the reaction Al(iPr-amd)(C2H5)* → Al(C2H5)* + iPr-amd* on Al/Co-terminated CoAl(110) (iPr-amd: N,N'-diisopropylacetamidinate) was studied in optB88-vdW//rev-vdW-DF2 (remark: this method puts whole depositions too far uphill), where its reaction energy with each species adsorbed separately equals 0.09 eV.
Within PBE0-D3(BJ) on r2SCAN+rVV10 geometries, the reaction Si-O + H2O → Si-OH + H-O of one molecule with one Si-O bond in vitreous ZrSiO₄ (at one 1.62 Å bond picked for a low product, with the attacked Si bonded to 4 O, and the leaving O to 1 Si and 2 Zr at angles of 90° and 171° to the bond) (remark: the same calculation in r2SCAN+rVV10 missed its lab check on reaction energies; a learned potential made the glass; other bonds change too; the search is unsure in glasses with a metal; the attacked bond doesn't fully break) is found to have an energy of the product minus that of the free molecule plus the empty glass of -0.82 eV.
the reaction CH3OH* → CH3* + OH* on Co(0001) was studied in r2SCAN+rVV10//rev-vdW-DF2 (remark: not checked against measurements), where its reaction energy with each species adsorbed separately equals -1.31 eV.
the elementary step CH₂CHCHCHO* + * → CH₂CHCHCO* + H* on Ru(0001) was studied in rev-vdW-DF2 (remark: not checked against measurements), where its reaction energy with each species adsorbed separately equals -0.34 eV.
the reaction Al(C2H5)Cl2* → AlCl2* + C2H5* on Al-terminated Al3Ti(110) was studied in r2SCAN+rVV10//rev-vdW-DF2 (remark: this method puts whole depositions too far uphill), where its reaction energy with each species adsorbed separately equals 0.39 eV.
SiH₃OC(CH₃)(CHC(CH₃)(O))* → SiH₂OC(CH₃)(CHC(CH₃)(O))* + H* on Co/Si-terminated CoSi(100) was studied in r2SCAN+rVV10//rev-vdW-DF2 (remark: not checked against measurements; a lower, chelated state may have been missed; the slab's lower magnetic state isn't used), where its reaction energy with each species adsorbed separately equals -0.49 eV.
Within RPBE//r2SCAN+rVV10, the reaction Ru(dmbd)(CO)3 → Ru(dmbd)(CO)2* + CO* (Ru(dmbd)(CO)3 = tricarbonyl(2,3-dimethylbutadiene)ruthenium) on (2×1)-O/Mo(110) with 1/2 ML of O at 3-fold sites (1.12 nm² cell) (remark: not checked against measurements; the product is barely a minimum) is found to have an energy of the adsorbed products relative to the separated reactants of 0.89 eV.
Within optB88-vdW//rev-vdW-DF2, the reaction TaH2(Cp)* → TaH(Cp)* + H* on N-terminated ε-TaN(10-11) (remark: this method puts whole depositions too far uphill) is found to have a reaction energy with each species adsorbed separately of -0.02 eV.
The reaction CH3* + H* → CH2* + H2(g) (elimination from an adsorbed fragment; the group's H leaves with the other site's H) at two bonded surface atoms (Ga-CH3 and N-H) on otherwise clean GaN(101̄0) surface (1.32 nm² cell) was studied in ωB97M-V//r2SCAN+rVV10 (remark: not checked against measurements; other bonds change too), where its E_rxn to fully separated products equals 2.83 eV, its reaction energy to the adsorbed products, before desorption equals 2.76 eV and its desorption energy of the gaseous product equals 0.07 eV.
Within RPBE//rev-vdW-DF2, the BO(a) → B(a) + O(a) dissociation step on the Ni/Si-terminated NiSi(111) facet (remark: not checked against measurements) is found to have a reaction energy with each species adsorbed separately of 0.07 eV.
Within RPBE//rev-vdW-DF2, the reaction Rh(acac)(cod)* → Rh(cyclo[CCH2CH2CHCHCH2CH2CH])(acac)* + H* on Rh(211) (acac: acetylacetonate, cod: 1,5-cyclooctadiene) (remark: this method puts whole depositions too far uphill) is found to have a reaction energy with each species adsorbed separately of -0.55 eV.
Within rev-vdW-DF2, the reaction cyclo[CH(SiH3)CHCHCHCH]* → cyclo[CH(SiH2)CHCHCHCH]* + H* on Si-terminated hexagonal MoSi2(10-11) (remark: not checked against measurements) is found to have a reaction energy with each species adsorbed separately of -1.04 eV.
Within optB88-vdW//r2SCAN+rVV10, the reaction O-H* + HfCl4 → O-HfCl3* + HCl on fully OH-covered 4H-SiC(0001) with one OH on each top Si site (0.98 nm² cell) (remark: not checked against measurements; on the hexagonally stacked one of this polytype's two terraces) is found to have an energy of the adsorbed products relative to the separated reactants of -1.44 eV, a reaction energy from the separated reactants to the separated products of -1.02 eV and a desorption energy of the gaseous by-product of 0.42 eV.
the reaction MoOBr* → MoO* + Br* on Mo/N-terminated β-Mo2N(001) was studied in RPBE//rev-vdW-DF2 (remark: this method puts whole depositions too far uphill), where its reaction energy with each species adsorbed separately equals 0.84 eV.
The etch step *WI2 + *I → WI3(g) (the W is an adatom, and takes I from the terrace) on W(110) with 0.9 I/nm² on the terrace (1.13 nm² cell) was studied in RPBE//r2SCAN+rVV10 (remark: not checked against measurements; other bonds change too), where its reaction energy to the adsorbed products, before desorption equals 0.04 eV.
Within RPBE//rev-vdW-DF2, the reaction Al(CH3CH(CH2)CH3)(CH3)* → Al(CH3)* + CH3CH(CH2)CH3* on Al-terminated Al3Ta(110) (remark: this method puts whole depositions too far uphill) is found to have a reaction energy with each species adsorbed separately of 0.07 eV.
Within r2SCAN+rVV10//rev-vdW-DF2, the reaction Me-amd* → CH3NC(CH3)NCH2* + H* on Ir(111) (Me-amd: N,N'-dimethylacetamidinate) (remark: not checked against measurements) is found to have a reaction energy with each species adsorbed separately of -0.44 eV.
the reaction Al(Cp)* → Al* + (Cp)* on Al-terminated θ-CuAl2(001) was studied in RPBE//rev-vdW-DF2 (remark: this method puts whole depositions too far uphill), where its reaction energy with each species adsorbed separately equals -0.07 eV.
Within optB88-vdW//rev-vdW-DF2, the dissociation of adsorbed CH₃C(C)CH into adsorbed CH₃CC and CH on the Si-terminated TaSi₂(101̄2) surface (remark: not checked against measurements) is found to have a reaction energy with each species adsorbed separately of 0.32 eV.
the elementary step Ni(CH₃CH(CH₃)NC(CH₂)NCH(CH₃)CH₃)_ad → Ni_ad + CH₃CH(CH₃)NC(CH₂)NCH(CH₃)CH₃_ad on silicon-terminated NiSi₂(111) was studied in rev-vdW-DF2 (remark: this method puts whole depositions too far uphill), where its reaction energy with each species adsorbed separately equals -0.23 eV.
Within rev-vdW-DF2//r2SCAN+rVV10, the reaction MoO2Cl2 → MoO2Cl* + Cl* at a full inhibitor layer of acetylacetone (enol) (bound by Hacac → C5H7O2* + ½ H2; 2.4 per nm²) on bare Pt(111) (1.67 nm² cell) (remark: not checked against measurements; the inhibitors move aside, over an unknown barrier) is found to have an energy of the adsorbed products relative to the separated reactants of -0.60 eV.
The reaction Si-O + H2O → Si-OH + H-O of one molecule with one Si-O bond in amorphous Y2Si2O7 (mean over 3 typical bonds) was studied in rev-vdW-DF2 on r2SCAN+rVV10 geometries (remark: the same calculation in r2SCAN+rVV10 missed its lab check on reaction energies; a learned potential made the glass; the search is unsure in glasses with a metal; many such bonds gave no path; at some sites the attacked bond doesn't fully break), where its energy of the product minus that of the free molecule plus the empty glass equals 0.79 eV.
Within rev-vdW-DF2, H₂O* + Cl* → HCl* + OH* on Si-terminated C54-TiSi₂(111) (remark: not checked against measurements) is found to have a reaction energy with each species adsorbed separately of 0.27 eV.
The reaction Si-O + NH3 → Si-NH2 + H-O of one molecule with one Si-O bond in organosilicate glass (SiCOH) with CH3/Si = 1 (Si₂₂C₂₂O₃₃H₆₆ model) (at one 1.63 Å bond picked for a low transition state, with the attacked Si bonded to 3 O and 1 C, and the leaving O to 2 Si at an angle of 140° to the bond) was studied in r2SCAN on r2SCAN+rVV10 geometries (remark: the same calculation in r2SCAN+rVV10 missed its lab check on reaction energies; the glass is a bond-switching model), where its energy of the product minus that of the free molecule plus the empty glass equals 0.50 eV.
Within rev-vdW-DF2//r2SCAN+rVV10, the reaction CH3* + H* → CH4(g) (recombinative desorption) at two neighbouring rebonded atoms at a step's foot (Ge-CH3 and Ge-H) on otherwise Cl-passivated Si(001)-2×1 surface with rebonded SB steps (4.73 nm² cell) (remark: not checked against measurements; a state with two lone dangling bonds may have a lower, spin-polarized form) is found to have an E_rxn to fully separated products of 1.28 eV, a reaction energy to the adsorbed products, before desorption of 0.94 eV and a desorption energy of the gaseous product of 0.34 eV.
C₂H₆_ad → C₂H₅_ad + H_ad on δ-Ni₂Si (100) (Ni-terminated, axes b < a < c) was studied in r2SCAN+rVV10//rev-vdW-DF2 (remark: not checked against measurements), where its reaction energy with each species adsorbed separately equals 0.23 eV.
Within rev-vdW-DF2, the reaction CHCHCHC* → CCHCHC* + H* on Ni(111) (remark: not checked against measurements) is found to have a reaction energy with each species adsorbed separately of -0.07 eV.
The reaction [C5H7O2]* + Mo(MeCp)(CO)2(NO) → [C5H7O2]Mo(MeCp)(CO)(NO)* + CO (Mo(MeCp)(CO)2(NO) = dicarbonyl(methylcyclopentadienyl)(nitrosyl)molybdenum) at a full inhibitor layer of acetylacetone (enol) (bound by Hacac + OH* → C5H7O2* + H2O; 3.6 per nm²) on a-Al₂O₃ (7.2 OH/nm²) (1.11 nm² cell) was studied in r2SCAN+rVV10 (remark: not checked against measurements; one patch of a glass that a learned potential made; the slab has a lower form), where its energy of the adsorbed products relative to the separated reactants equals 0.82 eV and its reaction energy from the separated reactants to the separated products equals 0.94 eV.
Within HSE06-D3(BJ)//r2SCAN+rVV10, the reaction O-[C3H9Si]* + Si2Cl6 → O-Si(SiCl3)Cl2* + [C3H9Si]Cl at a full inhibitor layer of (dimethylamino)trimethylsilane (bound by SiMe3(NMe2) + H* → SiC3H9* + C2H7N; 0.7 per nm²) on methylated a-SiO₂ (SiOCH model) with 2.8 Si-CH₃ and 1.4 OH per nm² (1.45 nm² cell) (remark: not checked against measurements; one patch of a glass that a learned potential made; the slab may have a lower form) is found to have an energy of the adsorbed products relative to the separated reactants of -0.76 eV and a reaction energy from the separated reactants to the separated products of -0.42 eV.
Within ωB97M-V//r2SCAN+rVV10, the reaction O-H* + Hf(MeCp)2Me2 → O-Hf(MeCp)2Me* + CH4 (Hf(MeCp)2Me2 = dimethylbis(methylcyclopentadienyl)hafnium) at a full inhibitor layer of aniline (bound by aniline + OH* → C6H6N* + H2O; 4.2 per nm²), less one molecule per cell, on a-HfO₂ (6.7 OH/nm²) (1.19 nm² cell) (remark: not checked against measurements; a surface atom is drawn up, over an unknown barrier; one patch of a glass that a learned potential made) is found to have an energy of the adsorbed products relative to the separated reactants of -0.46 eV and a reaction energy from the separated reactants to the separated products of -0.46 eV.
The reaction Hf(NMe2)4 → C8H23HfN4* + H* (by C-H scission; Hf(NMe2)4 = tetrakis(dimethylamido)hafnium) at a full inhibitor layer of ethanethiol (bound by EtSH → C2H5S* + ½ H2; 6.1 per nm²), less one molecule per cell, on bare Cu(111) (1.48 nm² cell) was studied in rev-vdW-DF2//r2SCAN+rVV10 (remark: not checked against measurements; a product has no bond to the surface, and might desorb), where its energy of the adsorbed products relative to the separated reactants equals 0.39 eV.
Within r2SCAN+rVV10//rev-vdW-DF2, the reaction RuF5* + AlH3* → AlH3F* + RuF4* on Al-terminated RuAl(100) (remark: this method puts whole depositions too far uphill) is found to have a reaction energy with each species adsorbed separately of -2.52 eV.